Compound  Space group  Case  Theory  Remark  Result
tetragonal MgZrNi2Bi2(110) slab  I-42d  8.7 Å thick layer  HSE06  -  calculated minimum direct energy gap 0.326 eV
Ti5MoZn4  P4/mmm  (110) surface, 4.5 Å film  PBEsol  -  electron work function 4.40 eV
tetragonal WPt14Pd  P4/mmm  -  HSE06  -  near-Fermi-level density of states (DOS, window half-width ≈ 0.4 eV) 0.887 states/eV per atom
monoclinic Mg3CdZn2Se6  Cm  v_Mg^× (site 3 of 3), 36-atom cell, chemical potentials of the pure elements  PBEsol  doubtful  energy of formation 4.83 eV
monoclinic Na2US3(010) slab  C2/m  11.9 Å thick layer  MACE-MPA-0 (machine-learned potential)  -  surface formation energy 0.94 J/m2
La3Te2S  P-3m1  -  SevenNet-0 (machine-learned potential)  without LO-TO splitting  highest-frequency Γ mode without LO–TO splitting 206 cm-1
MnPdCu4  F-43m  Mg substituting for Mn, 1 in 4  PBEsol  -  energy of substitution -1.14 eV
monoclinic K2CN2(100) slab  C2/m  10.9 Å thick layer  PBEsol+D3(BJ)  -  conduction band minimum below the vacuum level 1.26 eV
tetragonal FeRhPd(100) slab  P4/nmm  4.0 Å thick layer  LDA  doubtful: it includes the strain energy of another functional's geometry  surface formation energy 2.79 J/m2
cubic Cu3AsS4  P-43m  Mo_Cu, 1 of 12 replaced  PBEsol  -  near-Fermi-level density of states (DOS, window half-width ≈ 0.4 eV) 0.356 states/eV per atom
Zr2TiO6  P42/mnm  (101) surface, 8.5 Å film  PBEsol  -  IP 7.81 eV
HfAg4Zn5  P4/mmm  (110) surface, 6.5 Å film  HSE06  -  near-Fermi-level density of states (DOS, window half-width ≈ 0.2 eV) 0.387 states/eV per atom
monoclinic Co6AgCu  C2/m  -  r2SCAN  -  near-Fermi-level density of states (DOS, window half-width ≈ 0.4 eV) 0.821 states/eV per atom; spin polarization near the Fermi level -69.74 %; maximum site-projected spin moment 1.936 Bohr magnetons
Y2C electride(10-11) slab  R-3m  15.2 Å thick layer  PBEsol  -  near-Fermi-level density of states (DOS, window half-width ≈ 0.2 eV) 0.950 states/eV per atom
Sr2CuO2At  R-3m  -  DD-RSH-CAM  -  calculated maximum bandgap in the neighbourhood of the Fermi energy 4.204 eV; calculated energy gap between occupied and unoccupied states 4.204 eV
tetragonal CaAu4Cd2(100) slab  I4/mmm  3.5 Å thick layer  PBEsol  -  surface formation energy 1.16 J/m2
orthorhombic Sr2Pd3AsP2  Immm  v_Sr^× (next to 4 As, 2 P and 8 Pd), 32 atoms per supercell  rev-vdW-DF2  -  near-Fermi-level density of states (DOS, window half-width ≈ 0.4 eV) 0.440 states/eV per atom
La2Ni3P4  P-4m2  neutral La vacancy, 36-atom cell  PBEsol  -  near-Fermi-level density of states (DOS, window half-width ≈ 0.4 eV) 0.481 states/eV per atom
Y3AuZn2  P-3m1  (11-20) surface, 12.5 Å film  vdW-DF3-opt2  -  electron work function 3.76 eV
monoclinic HfZrTi2Ni4Si4  Cm  -  HSE06  -  calculated energy band gap 0.00 eV
cubic TiMn2Sb(110) slab  Fm-3m  4.2 Å thick layer  PBEsol+SOC  doubtful  electron work function 4.05 eV
K2NaGaH6  Fm-3m  -  PBEsol+D3(BJ)  -  calculated energy band gap 0.95 eV
rhombohedral ZnIn4P4S(11-20) slab  R3m  8.2 Å thick layer  PBEsol+U  -  IP 5.32 eV
oP10-FeB4(010) slab  -  5.3 Å thick layer  LDA  -  magnetic moment per atom 0.10 μ_B/atom